Formula; Symmetry; Theory; Remark; Magnetization M [μ_B/atom]
Au2BrCl; Cmm2; r2SCAN+rVV10; -; 0.00
(As4S4)2(SCl2); P1; r2SCAN+rVV10; -; 0.00
NbNTe; No. 129; r2SCAN+rVV10; the magnetic order is undecided; 0.06
α-quartz-type beryllium fluoride; -; DFT-PBEsol; -; 0.00
NiAs-type BeTe; P63/mmc; DFT-r2SCAN; -; 0.00
FeCo2Pt; P4/mmm; DFT-r2SCAN; -; 1.81
MgB₂O₄ (magnesium metaborate); No. 15; DFT-r2SCAN; -; 0.00
Hf₇Ge₃O₂₀; No. 50; DFT-r2SCAN; -; 0.00
chalcopyrite CuAlS2; I-42d; DFT-r2SCAN; -; 0.00
Li₃FePtO₅; No. 12; r2SCAN+U; -; 0.00
LiBeSb; No. 216; DFT-r2SCAN; -; 0.00
CrBO₃ (chromium(III) borate); No. 167; DFT-r2SCAN; -; 0.00
Rb₂MnCl₄F₂; No. 139; r2SCAN+rVV10; -; 0.00
HfS₂ (hafnium disulphide); No. 164; DFT-PBE; -; 0.00
Ni₂BeAl; No. 225; DFT-r2SCAN; -; 0.00
PmHg7; Fm-3m; DFT-r2SCAN; 4f moments left out; 0.00
EuLu₂Pt₂; No. 65; DFT-r2SCAN; -; 0.00
TlAuTe₂; No. 127; r2SCAN+rVV10; -; 0.00
Li6O3(O2)5; Pm; DFT-r2SCAN; the magnetic order is undecided; 0.32
Sr3BiO3Br3; P31m; HSEsol; -; 0.00
TiVAl₅Si; No. 123; DFT-r2SCAN; -; 0.00
In(TeO₃)F; No. 14; r2SCAN+rVV10; -; 0.00
TiCrP; P-62m; DFT-PBE; -; 0.00
NiTaTe₂; No. 53; r2SCAN+rVV10; -; 0.00